BaMgPd₂Cd₂ in No. 164, with the lattice vectors of BaMgPd₂Zn₂ by r2SCAN meta-GGA -> density of states within about 0.2 eV of the Fermi level 0.371 states/eV per atom
Zr₃Mo₃C₄ in No. 5 by r2SCAN meta-GGA -> density of states within about 0.2 eV of the Fermi level 0.509 states/eV per atom
L12 Ni₃Fe, -1% [110] uniaxial strain by PBEsol+SOC -> density of states within about 0.2 eV of the Fermi level 0.789 states/eV per atom, largest spin moment on one atom 2.849 μB, largest orbital moment on one atom, in size 0.056 μB [lab value: unstrained Ni3Fe (Cu3Au type, Pm-3m): ordered moment = 2.99 μB (for Fe, ordered state)]
Mn₃Pt in No. 194, with the lattice vectors of Mn₃Pb by HSE06 hybrid DFT -> density of states within about 0.2 eV of the Fermi level 0.415 states/eV per atom, spin polarisation near the Fermi level -45.05 %, largest spin moment on one atom 4.569 μB [lab value: unstrained Mn3Pt (phase not stated): ordered moment = 3 μB (for Mn, triangular structure, neutron diffraction)]
barium silicide in No. 191, +1% [112̄0] uniaxial strain by AM05 -> density of states within about 0.2 eV of the Fermi level 0.582 states/eV per atom, mean Fermi velocity 5.522 10⁵ m/s, energy relative to the unstrained cell 0.204 meV/atom, uniaxial stress, positive in tension 0.307 GPa
IrSi in P4/nmm by MS2 -> density of states within about 0.2 eV of the Fermi level 0.657 states/eV per atom
Li₅AgCu₄ in No. 65 by PBEsol+SOC -> density of states within about 0.2 eV of the Fermi level 0.319 states/eV per atom
bismuth oxytelluride in No. 139 by MN12-L -> density of states within about 0.2 eV of the Fermi level 0.038 states/eV per atom